AlCd₃InS₆ (space group R3m), same cell size and shape as Zn₃InAlS₆ by evGW0@r2SCAN => theoretical smallest valence-to-conduction band gap at the same k-point 0.935 eV
AlCu₂GaSe₄ (space group I-4) by r2SCAN meta-GGA => lowest optical phonon frequency at Γ (imaginary shown as negative) 65.08 cm-1
MgBe2P2 (space group P-3m1) by DFT (PBEsol) (remark: without LO-TO splitting) => highest-frequency Γ mode without LO–TO splitting 527 cm-1
CHf₃N₂ (space group I4/mmm), same cell size and shape as Ti₃CN₂ by vdW-DF-C09 => electronic density of states near the Fermi level (within about 0.2 eV) 0.203 states/eV per atom
AgCu₃Ni (space group Imm2), (001) biaxial strain, ε = -3% by EAM (force field) => V/N 13.0 Å³ per atom
MoTa₄ (space group I4/m) by DFT (PBEsol) => electronic density of states near the Fermi level (within about 0.2 eV) 1.049 states/eV per atom, Voigt–Reuss–Hill shear modulus 70.25 GPa, isotropic Young's modulus in the Voigt–Reuss–Hill (VRH) scheme 190.3 GPa, elastic stiffness constant C11 315.7 GPa, elastic stiffness constant C12 167.3 GPa, elastic stiffness constant C13 170.6 GPa
AlB2P3 (space group P3m1), at 8 GPa by r2SCAN meta-GGA => V/N 13.6 Å³ per atom
ScHfIrAg (space group F-43m) by MACE-MPA-0 (machine-learned potential) => Voigt–Reuss–Hill shear modulus 38.11 GPa, isotropic Young's modulus in the Voigt–Reuss–Hill (VRH) scheme 104.9 GPa, elastic stiffness constant C11 176.2 GPa, elastic stiffness constant C12 123.5 GPa, elastic stiffness constant C44 48.83 GPa, ν_VRH 0.376
GeSbScSe₄ (space group R3m) by rVV10 => theoretical E_gap 0.21 eV
F₆TlV (space group R-3m), same cell size and shape as TlTaF₆ by r2SCAN meta-GGA => theoretical smallest valence-to-conduction band gap at the same k-point 2.744 eV
Br₂Fr (space group C2/m) by HSE06 hybrid DFT => theoretical smallest valence-to-conduction band gap at the same k-point 3.207 eV
NbAuLi (space group Cmme) by DFT (PBEsol) => E_f -0.24 eV atom⁻¹